## monoclinic lithium thallium plutonium sulfide LiTl₃Pu₂S₆ (C2/m)
r2SCAN+rVV10 results
distance to the next valence band of its spin: 0.24 eV

## monoclinic BaFe(PO₄)F₂ (P2₁/c)
r2SCAN+U results
largest spin moment within a sphere: 4.05 μB
best other order less best altermagnet: -1.0 meV per magnetic atom